At the PET-OMat-S (machine-learned potential) level, gallium replacing zinc (12-fold site) in C14 TiZn2 (1 in 24) shows a ΔE_sub of -0.4 eV.

At the PBEsol level, a substitutional hafnium dopant in hcp Ru (1 in 36) shows a ΔE_sub of -0.4 eV.

At the PBEsol level, indium replacing platinum in B20 PtAl (P2_13) (1 in 16) shows a ΔE_sub of 2.8 eV.

According to PBEsol, bismuth replacing indium in zinc-blende InP (F-43m) (1 in 16) has a ΔE_sub of 1.7 eV.

According to HSE06, oxygen replacing nitrogen (site 4 of 4) in yttrium scandium nitride (YSc6N7) (Immm) (1 in 14) has a ΔE_sub of -2.9 eV.

At the rev-vdW-DF2 level, cesium replacing potassium in rubidium potassium magnesium hydride (RbKMg2H6) (P4/mmm) (1 in 4) (remark: doubtful: it includes the strain energy of another functional's geometry) shows a ΔE_sub of 0.5 eV.

According to HSE06, Au substituting for Cd in CdSnO3 (Pnma) (1 in 8) has a ΔE_sub of 4.0 eV.

According to MACE-MPA-0 (machine-learned potential), Cu substituting for Ir (6-fold site) in Mn4Ir7Ge6 (Im-3m) (1 in 14) (remark: not the ground state) has a ΔE_sub of 1.7 eV.

According to PBEsol, silicon replacing iridium in L10 VIr (1 in 16) has a ΔE_sub of -0.4 eV.

At the PBEsol level, magnesium replacing indium in intermetallic ScIr2In (Fm-3m) (1 in 8) shows a ΔE_sub of -0.4 eV.

At the MACE-MPA-0 (machine-learned potential) level, lead replacing antimony in hafnium gallium antimonide (Hf5GaSb3) (P6_3/mcm) (1 in 12) shows a ΔE_sub of 1.1 eV.

At the r2SCAN level, aluminum replacing iron (next to 8 Fe) in intermetallic Fe9PtNi2 (P4/mmm) (1 in 18) (remark: doubtful: it includes the strain energy of another functional's geometry) shows a ΔE_sub of 0.8 eV.

According to SevenNet-0 (machine-learned potential), cadmium replacing zinc in copper zinc oxide (Cu2ZnO4) (I4_1/amd) (1 in 4) (remark: not the ground state) has a ΔE_sub of 0.9 eV.

At the vdW-DF2 level, As substituting for Ge (site 1 of 2) in La8Ge5Sn (I-4) (1 in 10) (remark: doubtful: it includes the strain energy of another functional's geometry) shows a ΔE_sub of -1.1 eV.

At the PBEsol level, Ti substituting for Cu in CuO (P42/mmc) (1 in 16) (remark: doubtful) shows a ΔE_sub of -4.0 eV.

At the HSE06 level, iron replacing germanium in ilmenite-type ZnGeO3 (R-3) (1 in 8) (remark: doubtful: it includes the strain energy of another functional's geometry) shows a ΔE_sub of 2.3 eV.

According to r2SCAN, W substituting for V in V2MoIr (Fm-3m) (1 in 16) has a ΔE_sub of 1.2 eV.

According to PET-OMAD-S (machine-learned potential), tin replacing antimony (site 2 of 7) in Al8AsSb7 (P3m1) (1 in 21) has a ΔE_sub of 1.0 eV.

According to HSE06, magnesium replacing gallium (next to 3 N) in Ga4N3As (Cm) (1 in 16) (remark: doubtful: it includes the strain energy of another functional's geometry) has a ΔE_sub of -0.4 eV.

At the HSE06 level, tungsten replacing magnesium (3-fold site) in hexagonal Mg3BN3 (1 in 24) (remark: doubtful: it includes the strain energy of another functional's geometry) shows a ΔE_sub of 4.9 eV.

At the r2SCAN level, silicon replacing aluminum (next to 6 Al, 2 Mo, 2 Rh and 2 W) in intermetallic WMoRhAl5 (P4/mmm) (1 in 20) shows a ΔE_sub of 0.2 eV.

According to HSE06, germanium replacing arsenic (4-fold site) in strontium nickel arsenide (SrNiAs2) (C2/c) (1 in 16) has a ΔE_sub of 0.5 eV.

According to PET-OMat-S (machine-learned potential), Te substituting for Se in La2AsSe (P4/mmm) (1 in 8) has a ΔE_sub of 1.0 eV.

At the r2SCAN+SOC level, cadmium replacing boron (site 2 of 5) in magnesium boride (MgB7) (C2/m) (1 in 56) shows a ΔE_sub of 6.7 eV.

At the SCAN+rVV10 level, aluminum replacing zinc in lithium zinc gallium sulfide (LiZn2GaS4) (I-42m) (1 in 8) (remark: doubtful: it includes the strain energy of another functional's geometry) shows a ΔE_sub of 1.2 eV.

According to PBEsol, manganese replacing zinc in copper zinc oxide (Cu6ZnO8) (Fm-3m) (1 in 4) (remark: doubtful) has a ΔE_sub of -1.1 eV.

At the PBEsol level, S substituting for C (site 2 of 2) in Zr5C3Sn2 (C2/m) (1 in 9) shows a ΔE_sub of -0.6 eV.

At the PBEsol level, lanthanum replacing calcium in kutnahorite (CaMnC2O6) (1 in 4) shows a ΔE_sub of 1.3 eV.

According to AM05, phosphorus replacing oxygen in Ba3SiO (Imma) (1 in 6) has a ΔE_sub of 4.6 eV.

According to HSE06, Si substituting for B (site 6 of 6) in B6As5Sb (Pm) (1 in 24) (remark: doubtful: it includes the strain energy of another functional's geometry) has a ΔE_sub of 2.1 eV.

According to r2SCAN+D3(BJ)-ATM, zinc replacing gold in antiperovskite Rb3AuO (Pm-3m) (1 in 7) (remark: doubtful: it includes the strain energy of another functional's geometry) has a ΔE_sub of 1.7 eV.

At the PET-MAD-S 1.6 (machine-learned potential) level, antimony replacing bismuth in strontium bismuth oxide (Sr2Bi2O5) (P2_1/c) (1 in 8) shows a ΔE_sub of -0.6 eV.